Formula	Space group	Method	Remark	Formation energy from the elements [eV per atom]
phi-Al$_{10}$Mn$_3$	-	MACE-MPA-0 (machine-learned potential)	-	-0.3
tetragonal Ru$_4$VSc$_3$	P4/mmm	optB88-vdW	doubtful: it includes the strain energy of another functional's geometry	-0.6
monoclinic Sn$_3$In$_8$	C2/m	PBEsol	-	0.0
Sc3Ni4Ge2Si2	Immm	r2SCAN	-	-0.9
cubic BiGa$_4$Sb$_3$	P$\bar{4}$3m	r2SCAN	-	-0.2
monoclinic CuNi$_2$S$_6$	C2/m	HSE06+D3(BJ)	-	-0.3
orthorhombic Cd$_2$Sc$_2$Al$_3$Mg	Immm	r²SCAN-L	-	-0.2
CdSn5Te2S4	C2/m	WC	doubtful: it includes the strain energy of another functional's geometry	-0.4
Ag3Te2	P-421m	BEEF-vdW	doubtful: it includes the strain energy of another functional's geometry	0.0
tetragonal Zn$_4$CaSr$_5$	P4/mmm	rev-vdW-DF2	doubtful: it includes the strain energy of another functional's geometry	-0.2
monoclinic BiTeO$_3$I	P2$_1$/c	r²SCAN+rVV10	doubtful: it includes the strain energy of another functional's geometry	-1.2
monoclinic PbIn$_2$HgCl$_4$	C2/m	LAK	doubtful: it includes the strain energy of another functional's geometry	-1.2
monoclinic W$_4$TeS$_7$	Pm	rVV10	-	-0.7
orthorhombic GaPd$_8$Ge$_2$	Immm	MS1	doubtful: it includes the strain energy of another functional's geometry	-0.5
Fe5Al8	I-43m	PET-OMat-S (machine-learned potential)	-	-0.3
orthorhombic BiTaLi$_6$O$_8$	Fmm2	SCAN	doubtful: it includes the strain energy of another functional's geometry	-2.2
orthorhombic WNbSe$_4$	Pmma	optB88-vdW	-	-0.7
cubic PdHf$_6$Sb	Pm$\bar{3}$	PBEsol	-	-0.3
orthorhombic AgCuSc$_2$Sr$_2$Te$_6$	Amm2	WC	doubtful: it includes the strain energy of another functional's geometry	-1.1
orthorhombic Mo$_2$V$_3$NbSi$_2$	Pmm2	r2SCAN	-	-0.5
tetragonal Zn$_4$Pt$_2$Rh	I4/mmm	PBEsol	-	-0.4
trigonal Zn$_2$YbAs$_2$	P$\bar{3}$m1	PBEsol	-	-0.6
hexagonal AlIr$_6$Y$_2$B$_3$	P$\bar{6}$m2	PET-OMat-S (machine-learned potential)	-	-0.7
Ag8AlGa3	Cm	PBEsol	-	0.0